Computed values

crystal, case, functional, remark, gaseous product desorption energy [eV]
OH-terminated α-cristobalite SiO2(101) with 4.9 OH nm⁻² as single silanols, "reaction O-Zr(NEtMe)3* + N2H4 → O-Zr(NEtMe)2(NHNH2)* + HNEtMe (co-reactant's ligand exchange; following O-H* + Zr(NEtMe)4 → O-Zr(NEtMe)3* + HNEtMe; the grafted Zr is bonded to one O and one OH of the surface), periodic cell with a 1.63 nm² cross section", rev-vdW-DF2//r²SCAN+rVV10, not checked against measurements; includes a rearrangement after desorption; other bonds change too, -0.02
β-Si3N4(0001) slab with 6.0 NH2 and 6.0 NH surface sites per nm², "reaction N-H* + Sn(iPr)(NMe2)3 → N-Sn(iPr)(NMe2)2* + HNMe2 (first ligand exchange), periodic cell with a 1.50 nm² cross section", HSE06-D3(BJ)//r²SCAN+rVV10, not checked against measurements; includes a rearrangement after desorption, -0.58